Computed values

amorphous Si$_3$N$_4$ surface with 4.3 NH$_2$ and 4.3 NH groups per nm², I atom (bonded to Si) of intact adsorbed SiH2I2, areal coverage of 0.86 per square nanometer by r2SCAN on r2SCAN+rVV10 geometries (remark: one small patch, and a learned potential made the glass; the surface is metastable, as it has a lower form; partly dissociated, with a bond stretched by over 18%) → initial-state Bader charge of I (no core hole) -0.58 e, net Bader charge of the core-ionized iodine atom, core-hole charge included 0.11 e, gain in QTAIM electron population of the adsorbate due to the core hole (exaggerates the charge transfer) 0.15
ZnO (P6$_3$mc), I on O's site at the prismatic stacking fault on (11-20), displacement vector 1/2[1-101], charge state +1 by r2SCAN → Bader charge on I at the site closest to the fault plane -0.44 e, shortest interatomic distance from I at the site adjacent to the fault plane (closest site) 2.586 Å, Bader charge on I in the bulk-like region far from the fault -0.40 e, I nearest-neighbour distance far from the fault plane 2.582 Å
a-Al$_2$O$_3$ with OH coverage of 7.2 nm⁻², I atom (bonded to Ti; accepting an H bond from O; one of 3 alike) of intact adsorbed TiI4, areal coverage of 0.90 per square nanometer by r2SCAN on r2SCAN+rVV10 geometries (remark: one small patch, and a learned potential made the glass; the surface is metastable, as it has a lower form; partly dissociated, with a bond stretched by over 18%; a bond of the surface opens) → initial-state Bader charge of I (no core hole) -0.45 e, net Bader charge of the core-ionized iodine atom, core-hole charge included 0.11 e, gain in QTAIM electron population of the adsorbate due to the core hole (exaggerates the charge transfer) 0.22, spread of the I 3d5/2 initial-state shifts across like atoms (highest minus lowest) 0.20 eV
Ir(111)-(2×2) with 0.25 ML of O in fcc sites, I atom (bonded to Si, and to Ir of the surface) of intact adsorbed SiH2I2, areal coverage of 0.98 per square nanometer by r2SCAN on r2SCAN+rVV10 geometries (remark: at best metastable, as a reacted form is lower) → initial-state Bader charge of I (no core hole) -0.13 e, net Bader charge of the core-ionized iodine atom, core-hole charge included 0.14 e, gain in QTAIM electron population of the adsorbate due to the core hole (exaggerates the charge transfer) 0.71